| compound | symmetry | theory | formation energy [eV per atom] | experimental value |
|---|---|---|---|---|
| Mg16SnTe18 | P3 | r²SCAN+rVV10 | -0.9 | - |
| orthorhombic W<sub>3</sub>IrB<sub>3</sub> | Cmcm, #63 | DFT (r2SCAN) | -0.3 | - |
| rhombohedral Li<sub>4</sub>HgSn<sub>3</sub>F<sub>18</sub> | R-3, #148 | r²SCAN+rVV10 | -2.8 | - |
| rhombohedral SnTaS<sub>2</sub> | R-3m, #166 | DFT-PBEsol | -0.9 | - |
| tetragonal Ba<sub>31</sub>O<sub>30</sub>(OH)Cl | I4mm, #107 | DFT (r2SCAN) | -2.7 | - |
| Al4As3P | I-42m | DFT (r2SCAN) | -0.7 | - |
| tetragonal ordered Co<sub>3</sub>Ge<sub>0.4</sub>Si<sub>0.6</sub> | P4/mmm, #123 | DFT (r2SCAN) | -0.1 | - |
| monoclinic Sr<sub>3</sub>Pr<sub>4</sub>O<sub>9</sub> | C2/m, #12 | DFT (r2SCAN) | -3.3 | - |
| rhombohedral ZrSi<sub>2</sub>N<sub>4</sub> | R-3m, #166 | DFT (r2SCAN) | -1.2 | - |
| orthorhombic W<sub>3</sub>Ir<sub>2</sub>Pt<sub>3</sub> | Amm2, #38 | DFT (r2SCAN) | -0.3 | - |
| rhombohedral Y<sub>2</sub>BiSb | R-3m, #166 | DFT (r2SCAN) | -1.3 | - |
| monoclinic Ga<sub>5</sub>IrSi<sub>3</sub>O<sub>15</sub> | P2<sub>1</sub>/m, #11 | hybrid DFT (HSE06) | -2.1 | - |
| tetragonal Mg<sub>11</sub>Zn<sub>4</sub>ScS<sub>16</sub> | I4/mmm, #139 | DFT (r2SCAN) | -1.4 | - |
| triclinic SbS<sub>2</sub> | P-1, #2 | r²SCAN+rVV10 | -0.2 | - |
| monoclinic OsSbS | P2<sub>1</sub>, #4 | r²SCAN+rVV10 | -0.3 | - |
| tetragonal Mg<sub>4</sub>Po<sub>3</sub>Se | I-42m, #121 | DFT (r2SCAN) | -0.9 | - |
| 4H-AlN | - | DFT (r2SCAN) | -1.6 | AlN (wurtzite, P63mc): formation enthalpy -318.4 kJ/mol (300 K) |
| Hf3Os2AgBi | P4/nmm | DFT (r2SCAN) | -0.5 | - |
| ZnIn2SnN4 | Pc | r²SCAN+rVV10 | -0.1 | - |
| Cs3YAs2 | Ibam | DFT (r2SCAN) | -0.9 | - |
| rhombohedral PdTe<sub>3</sub> | R-3m, #166 | DFT (r2SCAN) | -0.2 | - |
| LaCu4P2 | P42/mnm | DFT (LDA) | -0.6 | - |
| SrPbAl4O2(BO3)4 | P-1, triclinic | DFT (r2SCAN) | -2.8 | - |
| hexagonal Ni<sub>2</sub>CuSb<sub>2</sub> | P-6m2, #187 | DFT (r2SCAN) | 0.1 | - |